Computed values

Crystal, Space group, Functional, Bulk modulus [GPa]
Nb2Te, No. 129, r2SCAN+rVV10, 73
ordered RbSe0.25S0.75, No. 65, r2SCAN+rVV10, 17
Mn2O(PO4), C2/c, r2SCAN, 142
AgFeF5, No. 15, r2SCAN+U, 35
Sr2CdPb, Fm-3m, r2SCAN, 31
FeIn2AlO6, Ibca, r2SCAN+U, 189
Ag2Cu2O3, No. 141, r2SCAN+U, 125
Ti5Ta4N7, No. 166, r2SCAN, 293
FrRb2As, No. 225, r2SCAN, 15
VSb2, I4/mcm, r2SCAN, 71